- Mg substituting for Rh at the Σ3 (111)[1-10] symmetric tilt grain boundary in RhAl with the CsCl structure, one solute atom per 0.61 nm²: RPBE (remark: not checked against measurements; the fracture surfaces are metastable) Rice-Wang change in the work of separation per solute atom (negative if embrittling) (solute at its most stable site on either fracture surface) -1.33 eV
- Ta at the Σ13 (431)[-111] symmetric tilt grain boundary in fcc Cu, one solute atom per 0.98 nm²: DFT-PBEsol (remark: only its sign in r2SCAN was checked against measurements) Rice-Wang change in the work of separation per solute atom (negative if embrittling) (solute at its most stable site on either fracture surface) 0.36 eV
- F (interstitial) at the TiSi2(001)∥TiN(111) coincidence interface (Strukturbericht C54 TiSi2, N-terminated TiN), one solute atom per 1.38 nm², matched at 7:19 surface cells, rotated by 4.2°, TiN strained by -3.1% and -3.6%, with a the shortest axis and c the longest: DFT-PBEsol (remark: the same calculation in r2SCAN missed its lab check; an idealized interface, with no sites tried inside the TiN; on the faces it's nearly two separate defects; the fracture surfaces are metastable; may depend strongly on the coverage; the conductor would break within itself first) Rice-Wang change in the work of separation per solute atom (negative if embrittling) (solute on the TiN fracture surface) -0.93 eV
- Ti_Sc substitutional defect at the Al3Sc(111)/Ru(0001) coincidence-lattice interface, one solute atom per 0.87 nm², matched at 3:13 surface cells, rotated by 16.1°, Ru strained by 2.7% and 2.7%: RPBE (remark: the same calculation in r2SCAN missed its lab check; an idealized interface, with no sites tried inside the Ru; the conductor would break within itself first) Rice-Wang change in the work of separation per solute atom (negative if embrittling) (solute on the Ru fracture surface) 1.74 eV